Relaxed structures from a DFT study of atomic H adsorbed on Si-terminated tetragonal WSi2(112) precovered with 12.1 F per nm²

They can include metastable forms and reference structures, such as a clean host or a free molecule. Learned potentials proposed many of the starting structures, and made any amorphous part.

A slab (F15HSi60W24), relaxed in rev-vdW-DF2 with the first 48 atoms held:
100
Lattice="12.8777 0 0 -3.2607 9.6582 0 0 0 25" pbc="T T F"
Si 3.079 3.092 6
Si 9.518 3.092 6
Si -0.154 6.311 6
Si 6.285 6.311 6
Si 3.051 9.531 6
Si 9.49 9.531 6
Si 5.51 2.3 6.67
Si 11.949 2.3 6.67
Si 2.276 5.519 6.67
Si 8.715 5.519 6.67
Si -0.957 8.739 6.67
Si 5.482 8.739 6.67
W 1.479 1.485 7.322
W 7.918 1.485 7.322
W 4.685 4.705 7.322
W 11.124 4.705 7.322
W 1.451 7.924 7.322
W 7.89 7.924 7.322
Si 3.887 0.671 7.973
Si 10.326 0.671 7.973
Si 0.654 3.89 7.973
Si 7.093 3.89 7.973
Si 3.86 7.109 7.973
Si 10.299 7.109 7.973
Si 3.085 3.098 8.643
Si 9.524 3.098 8.643
Si -0.148 6.317 8.643
Si 6.29 6.317 8.643
Si 3.057 9.537 8.643
Si 9.496 9.537 8.643
W 5.493 2.283 9.294
W 11.932 2.283 9.294
W 2.26 5.503 9.294
W 8.699 5.503 9.294
W -0.973 8.722 9.294
W 5.465 8.722 9.294
Si 1.462 1.468 9.946
Si 7.901 1.468 9.946
Si 4.668 4.688 9.946
Si 11.107 4.688 9.946
Si 1.435 7.907 9.946
Si 7.874 7.907 9.946
Si 3.893 0.676 10.616
Si 10.332 0.676 10.616
Si 0.66 3.896 10.616
Si 7.099 3.896 10.616
Si 3.866 7.115 10.616
Si 10.304 7.115 10.616
W 3.068 3.082 11.236
W -0.171 6.297 11.197
W 6.282 6.306 11.21
W 3.029 9.509 11.211
W 9.474 9.52 11.215
W 9.524 3.104 11.31
Si 11.932 2.3 11.902
Si 8.721 5.517 11.896
Si 5.491 2.288 11.997
Si 2.273 5.52 11.996
Si -0.943 8.721 11.985
Si 5.463 8.733 11.985
Si 4.699 4.707 12.606
Si 11.152 4.735 12.646
Si 1.426 1.4 12.734
Si 7.85 1.426 12.739
Si 1.408 7.87 12.798
Si 7.819 7.903 12.778
W 3.932 0.733 13.235
W 10.373 0.729 13.163
W 0.679 3.918 13.166
W 7.163 3.946 13.15
W 3.931 7.141 13.216
W 10.317 7.144 13.17
Si 6.258 6.25 13.749
Si 2.973 3.009 13.784
Si -0.178 6.325 13.778
Si 3.038 9.452 13.76
Si 9.45 9.498 13.763
Si 9.349 2.919 13.98
H 4.022 4.072 14.251
Si -0.614 2.202 14.513
Si 8.639 5.797 14.503
F 6.077 3.181 15.052
F 2.86 6.037 15.068
F -0.444 9.218 15.186
F 6.043 9.465 15.164
Si 5.169 1.771 15.298
Si 1.61 4.897 15.334
F 10.012 3.559 15.354
Si 5.103 8.093 15.356
Si -1.744 8.154 15.38
F 6.326 0.998 16.121
F -0.614 2.065 16.111
F 8.506 5.766 16.1
F 6.165 7.184 16.184
F -2.771 9.135 16.19
F 2.347 3.91 16.366
F 0.717 5.729 16.372
F 4.199 2.147 16.503
F 4.073 8.381 16.534
F -1.296 7.224 16.588

A slab (F15HSi60W24), relaxed in rev-vdW-DF2 with the first 48 atoms held:
100
Lattice="12.8777 0 0 -3.2607 9.6582 0 0 0 25" pbc="T T F"
Si 3.079 3.092 6
Si 9.518 3.092 6
Si -0.154 6.311 6
Si 6.285 6.311 6
Si 3.051 9.531 6
Si 9.49 9.531 6
Si 5.51 2.3 6.67
Si 11.949 2.3 6.67
Si 2.276 5.519 6.67
Si 8.715 5.519 6.67
Si -0.957 8.739 6.67
Si 5.482 8.739 6.67
W 1.479 1.485 7.322
W 7.918 1.485 7.322
W 4.685 4.705 7.322
W 11.124 4.705 7.322
W 1.451 7.924 7.322
W 7.89 7.924 7.322
Si 3.887 0.671 7.973
Si 10.326 0.671 7.973
Si 0.654 3.89 7.973
Si 7.093 3.89 7.973
Si 3.86 7.109 7.973
Si 10.299 7.109 7.973
Si 3.085 3.098 8.643
Si 9.524 3.098 8.643
Si -0.148 6.317 8.643
Si 6.29 6.317 8.643
Si 3.057 9.537 8.643
Si 9.496 9.537 8.643
W 5.493 2.283 9.294
W 11.932 2.283 9.294
W 2.26 5.503 9.294
W 8.699 5.503 9.294
W -0.973 8.722 9.294
W 5.465 8.722 9.294
Si 1.462 1.468 9.946
Si 7.901 1.468 9.946
Si 4.668 4.688 9.946
Si 11.107 4.688 9.946
Si 1.435 7.907 9.946
Si 7.874 7.907 9.946
Si 3.893 0.676 10.616
Si 10.332 0.676 10.616
Si 0.66 3.896 10.616
Si 7.099 3.896 10.616
Si 3.866 7.115 10.616
Si 10.304 7.115 10.616
W 3.064 3.063 11.218
W -0.167 6.297 11.243
W 6.271 6.301 11.222
W 9.47 9.52 11.22
W 9.526 3.101 11.297
W 3.046 9.542 11.299
Si 11.94 2.286 11.903
Si 8.708 5.517 11.896
Si 5.485 2.304 11.996
Si 2.277 5.492 12.009
Si -0.989 8.719 11.982
Si 5.463 8.718 12.018
Si 7.936 1.505 12.545
Si 11.11 4.687 12.595
Si 1.394 7.862 12.581
Si 1.442 1.436 12.775
Si 4.651 4.657 12.76
Si 7.817 7.9 12.776
W 7.171 3.942 13.147
W 3.903 0.697 13.195
W 10.369 0.727 13.161
W 0.661 3.91 13.179
W 10.315 7.123 13.181
W 3.907 7.156 13.246
Si 3.076 3.118 13.76
Si -0.293 6.169 13.824
Si 6.262 6.255 13.755
Si 2.821 9.29 13.845
Si 9.454 9.489 13.759
Si 9.334 2.898 13.992
H 0.748 7.216 14.31
Si -0.605 2.171 14.522
Si 8.62 5.805 14.517
Si 5.138 1.865 15.009
F 6.669 0.868 15.139
F 6.106 3.226 15.106
F -0.451 9.27 15.098
F 2.771 5.999 15.162
F 6.049 9.41 15.164
F 9.996 3.543 15.366
Si 1.666 4.725 15.383
Si -1.708 8.147 15.359
Si 5.079 8.065 15.392
F -0.606 2.03 16.121
F 8.482 5.765 16.116
F 2.556 3.737 16.317
F 6.055 7.13 16.279
F -2.708 9.038 16.277
F 4.673 1.719 16.516
F 0.709 5.345 16.503
F -1.049 7.236 16.493
F 4.051 8.502 16.541

A slab (F15HSi60W24), relaxed in rev-vdW-DF2 with the first 48 atoms held:
100
Lattice="12.8777 0 0 -3.2607 9.6582 0 0 0 25" pbc="T T F"
Si 3.079 3.092 6
Si 9.518 3.092 6
Si -0.154 6.311 6
Si 6.285 6.311 6
Si 3.051 9.531 6
Si 9.49 9.531 6
Si 5.51 2.3 6.67
Si 11.949 2.3 6.67
Si 2.276 5.519 6.67
Si 8.715 5.519 6.67
Si -0.957 8.739 6.67
Si 5.482 8.739 6.67
W 1.479 1.485 7.322
W 7.918 1.485 7.322
W 4.685 4.705 7.322
W 11.124 4.705 7.322
W 1.451 7.924 7.322
W 7.89 7.924 7.322
Si 3.887 0.671 7.973
Si 10.326 0.671 7.973
Si 0.654 3.89 7.973
Si 7.093 3.89 7.973
Si 3.86 7.109 7.973
Si 10.299 7.109 7.973
Si 3.085 3.098 8.643
Si 9.524 3.098 8.643
Si -0.148 6.317 8.643
Si 6.29 6.317 8.643
Si 3.057 9.537 8.643
Si 9.496 9.537 8.643
W 5.493 2.283 9.294
W 11.932 2.283 9.294
W 2.26 5.503 9.294
W 8.699 5.503 9.294
W -0.973 8.722 9.294
W 5.465 8.722 9.294
Si 1.462 1.468 9.946
Si 7.901 1.468 9.946
Si 4.668 4.688 9.946
Si 11.107 4.688 9.946
Si 1.435 7.907 9.946
Si 7.874 7.907 9.946
Si 3.893 0.676 10.616
Si 10.332 0.676 10.616
Si 0.66 3.896 10.616
Si 7.099 3.896 10.616
Si 3.866 7.115 10.616
Si 10.304 7.115 10.616
W 3.063 3.079 11.217
W -0.169 6.299 11.198
W 9.47 9.532 11.217
W 9.541 3.109 11.312
W 6.279 6.299 11.253
W 3.048 9.533 11.279
Si 5.498 2.278 11.894
Si 11.928 2.314 11.917
Si 2.268 5.524 11.989
Si -0.95 8.735 11.967
Si 5.45 8.709 12.044
Si 8.723 5.505 12.082
Si 7.928 1.469 12.508
Si 11.155 4.788 12.634
Si 1.377 7.837 12.745
Si 7.841 7.936 12.666
Si 1.445 1.431 12.762
Si 4.639 4.692 12.762
W 7.061 3.846 13.119
W 3.927 0.712 13.153
W 10.349 0.739 13.178
W 0.678 3.915 13.165
W 3.913 7.141 13.247
W 10.336 7.222 13.212
Si 3.008 3.065 13.747
Si -0.18 6.287 13.806
Si 9.434 9.531 13.763
Si 9.339 2.905 13.949
Si 6.377 6.195 13.854
Si 2.868 9.389 13.899
Si -0.63 2.225 14.526
Si 5.317 2.627 14.484
H 7.86 3.386 14.688
F 6.956 0.727 14.955
Si 8.616 6.724 15.031
F -0.153 9.356 15.032
F 10.145 3.761 15.095
F 2.771 6.011 15.168
F 6.082 9.278 15.186
Si -1.49 8.327 15.293
Si 1.635 4.772 15.377
Si 5.014 8.015 15.438
F 8.297 7.98 16.001
F -0.694 2.108 16.123
F 5.254 2.627 16.085
F 8.588 5.531 16.1
F -2.338 9.432 16.132
F 2.515 3.743 16.274
F 5.842 6.963 16.35
F 0.682 5.376 16.506
F -0.957 7.425 16.495
F 3.994 8.506 16.57

A slab (F15HSi60W24), relaxed in rev-vdW-DF2 with the first 48 atoms held:
100
Lattice="12.8777 0 0 -3.2607 9.6582 0 0 0 25" pbc="T T F"
Si 3.079 3.092 6
Si 9.518 3.092 6
Si -0.154 6.311 6
Si 6.285 6.311 6
Si 3.051 9.531 6
Si 9.49 9.531 6
Si 5.51 2.3 6.67
Si 11.949 2.3 6.67
Si 2.276 5.519 6.67
Si 8.715 5.519 6.67
Si -0.957 8.739 6.67
Si 5.482 8.739 6.67
W 1.479 1.485 7.322
W 7.918 1.485 7.322
W 4.685 4.705 7.322
W 11.124 4.705 7.322
W 1.451 7.924 7.322
W 7.89 7.924 7.322
Si 3.887 0.671 7.973
Si 10.326 0.671 7.973
Si 0.654 3.89 7.973
Si 7.093 3.89 7.973
Si 3.86 7.109 7.973
Si 10.299 7.109 7.973
Si 3.085 3.098 8.643
Si 9.524 3.098 8.643
Si -0.148 6.317 8.643
Si 6.29 6.317 8.643
Si 3.057 9.537 8.643
Si 9.496 9.537 8.643
W 5.493 2.283 9.294
W 11.932 2.283 9.294
W 2.26 5.503 9.294
W 8.699 5.503 9.294
W -0.973 8.722 9.294
W 5.465 8.722 9.294
Si 1.462 1.468 9.946
Si 7.901 1.468 9.946
Si 4.668 4.688 9.946
Si 11.107 4.688 9.946
Si 1.435 7.907 9.946
Si 7.874 7.907 9.946
Si 3.893 0.676 10.616
Si 10.332 0.676 10.616
Si 0.66 3.896 10.616
Si 7.099 3.896 10.616
Si 3.866 7.115 10.616
Si 10.304 7.115 10.616
W 3.05 3.075 11.233
W -0.167 6.274 11.212
W 6.274 6.298 11.219
W 9.469 9.532 11.22
W 9.537 3.105 11.301
W 3.049 9.539 11.299
Si 11.93 2.303 11.901
Si 8.72 5.514 11.893
Si 5.487 2.296 11.999
Si 2.281 5.504 11.977
Si -0.981 8.721 11.965
Si 5.465 8.717 12.004
Si 7.936 1.504 12.54
Si 11.159 4.736 12.641
Si 4.654 4.658 12.747
Si 1.336 7.797 12.734
Si 1.454 1.445 12.775
Si 7.813 7.893 12.768
W 7.175 3.941 13.144
W 3.903 0.695 13.198
W 10.363 0.724 13.152
W 10.31 7.128 13.17
W 3.923 7.156 13.242
W 0.679 3.924 13.267
Si 6.269 6.253 13.749
Si 9.475 9.449 13.746
Si 3.102 3.106 13.779
Si -0.192 6.319 13.815
Si 2.823 9.29 13.832
Si 9.34 2.907 13.975
Si -0.652 2.021 14.472
Si 8.626 5.798 14.505
Si 5.151 1.859 15.014
H 0.253 3.676 14.96
F 6.675 0.881 15.148
F 6.108 3.23 15.102
F 2.982 6.116 15.1
F 6.075 9.454 15.14
F -0.465 9.221 15.154
F 10.052 3.565 15.319
Si 1.815 4.906 15.334
Si -1.72 8.105 15.379
Si 5.118 8.097 15.366
F -0.654 1.949 16.078
F 8.499 5.749 16.105
F 2.636 3.913 16.317
F 6.113 7.179 16.251
F -2.741 9.01 16.266
F 0.917 5.649 16.427
F 4.675 1.73 16.52
F -1.155 7.159 16.534
F 4.093 8.518 16.523

A slab (F15HSi60W24), relaxed in rev-vdW-DF2 with the first 48 atoms held:
100
Lattice="12.8777 0 0 -3.2607 9.6582 0 0 0 25" pbc="T T F"
Si 3.079 3.092 6
Si 9.518 3.092 6
Si -0.154 6.311 6
Si 6.285 6.311 6
Si 3.051 9.531 6
Si 9.49 9.531 6
Si 5.51 2.3 6.67
Si 11.949 2.3 6.67
Si 2.276 5.519 6.67
Si 8.715 5.519 6.67
Si -0.957 8.739 6.67
Si 5.482 8.739 6.67
W 1.479 1.485 7.322
W 7.918 1.485 7.322
W 4.685 4.705 7.322
W 11.124 4.705 7.322
W 1.451 7.924 7.322
W 7.89 7.924 7.322
Si 3.887 0.671 7.973
Si 10.326 0.671 7.973
Si 0.654 3.89 7.973
Si 7.093 3.89 7.973
Si 3.86 7.109 7.973
Si 10.299 7.109 7.973
Si 3.085 3.098 8.643
Si 9.524 3.098 8.643
Si -0.148 6.317 8.643
Si 6.29 6.317 8.643
Si 3.057 9.537 8.643
Si 9.496 9.537 8.643
W 5.493 2.283 9.294
W 11.932 2.283 9.294
W 2.26 5.503 9.294
W 8.699 5.503 9.294
W -0.973 8.722 9.294
W 5.465 8.722 9.294
Si 1.462 1.468 9.946
Si 7.901 1.468 9.946
Si 4.668 4.688 9.946
Si 11.107 4.688 9.946
Si 1.435 7.907 9.946
Si 7.874 7.907 9.946
Si 3.893 0.676 10.616
Si 10.332 0.676 10.616
Si 0.66 3.896 10.616
Si 7.099 3.896 10.616
Si 3.866 7.115 10.616
Si 10.304 7.115 10.616
W 3.056 3.071 11.191
W -0.166 6.305 11.195
W 6.283 6.298 11.233
W 3.03 9.515 11.209
W 9.482 9.529 11.218
W 9.521 3.115 11.347
Si 11.943 2.302 11.916
Si 5.495 2.288 11.969
Si 2.27 5.527 11.98
Si 8.722 5.504 11.955
Si -0.936 8.741 11.979
Si 5.454 8.729 11.991
Si 11.173 4.764 12.631
Si 7.845 1.414 12.72
Si 4.633 4.665 12.706
Si 7.842 7.935 12.689
Si 1.479 1.451 12.752
Si 1.404 7.869 12.788
W 3.95 0.732 13.225
W 10.376 0.702 13.166
W 0.69 3.924 13.156
W 7.101 3.928 13.167
W 3.93 7.139 13.223
W 10.333 7.177 13.168
Si 3.087 3.104 13.743
Si -0.166 6.303 13.792
Si 6.26 6.267 13.764
Si 3.033 9.44 13.755
Si 9.473 9.513 13.758
Si 9.51 2.891 13.939
Si -0.499 2.164 14.522
Si 8.526 6.156 14.546
H 8.145 3.575 14.591
F 5.849 3.333 15.083
F 2.822 6.082 15.096
F -0.382 9.291 15.11
F 10.194 3.73 15.185
F 6.076 9.391 15.171
Si 5.186 1.796 15.28
Si 1.687 4.833 15.332
Si -1.642 8.175 15.343
Si 5.051 8.085 15.385
F 6.538 1.214 15.966
F -0.567 2.05 16.121
F 8.483 5.911 16.129
F -2.658 9.101 16.22
F 2.584 3.866 16.271
F 6 7.132 16.289
F 0.75 5.473 16.457
F -1.062 7.268 16.517
F 3.996 8.497 16.509
F 4.234 1.864 16.551
